Within r2SCAN meta-GGA, Ca2CdZnSe4 (Amm2) is found to have a hole mass (harmonic mean over directions) of 1.599 m_e. Within mBEEF, NaAgS (P4/nmm) (remark: doubtful: the cell isn't fully relaxed) is found to have a hole mass (harmonic mean over directions) of 0.519 m_e. yttrium platinum antimonide (F-43m) was studied in DFT-LDA, where its hole mass (harmonic mean over directions) equals 0.110 m_e. ZrSi2O6 (P-31m) was studied in DFT-LDA, where its hole mass (harmonic mean over directions) equals 1.720 m_e, its shear modulus (Hill average) equals 149.2 GPa, its Young's modulus (Hill average) equals 378.3 GPa, its elastic constant C11 equals 507.1 GPa and its elastic constant C12 equals 181.7 GPa. Within GLLB-SC, CaPdF6 (Fm-3m) is found to have a hole mass (harmonic mean over directions) of 5.558 m_e. zinc aluminum telluride (I-4) was studied in DFT (PBEsol), where its hole mass (harmonic mean over directions) equals 0.283 m_e, its shear modulus (Hill average) equals 20.92 GPa, its Young's modulus (Hill average) equals 52.20 GPa, its elastic constant C11 equals 51.90 GPa and its elastic constant C12 equals 24.18 GPa. Within r2SCAN meta-GGA, In4S2TeSe3 (P1) (remark: doubtful) is found to have a hole mass (harmonic mean over directions) of 1.187 m_e. Within DFT-LDA, Cs2La2ZnCdS6 (Amm2) (remark: doubtful) is found to have a hole mass (harmonic mean over directions) of 0.829 m_e. diyttrium triselenide (R-3c) was studied in r2SCAN+SOC, where its hole mass (harmonic mean over directions) equals 0.492 m_e. FrRuCl2F4 (P-1) was studied in HSE06 hybrid DFT (remark: not the ground state; doubtful), where its hole mass (harmonic mean over directions) equals 2.159 m_e. CuSc2AsS2 (I-4m2) was studied in r2SCAN+D3(BJ)+SOC, where its hole mass (harmonic mean over directions) equals 1.285 m_e. Within r2SCAN+D3(BJ)-ATM, YScCu2O2S2 (P4mm) is found to have a hole mass (harmonic mean over directions) of 0.879 m_e.